Computed values

At the DFT (r2SCAN) level, CuAg9Au2 (P-1) shows a nearest-neighbour bond length d(Cu–Au) of 2.79 Å, an Ag–Ag nearest-neighbor distance of 2.82 Å and a nearest-neighbour bond length d(Ag–Au) of 2.83 Å. According to r²SCAN+rVV10, Tl2MnZr2Se6 (C2/m) has a nearest-neighbour bond length d(Zr–Se) of 2.69 Å, a nearest-neighbour bond length d(Mn–Se) of 2.71 Å and a nearest-neighbour bond length d(Tl–Se) of 3.22 Å.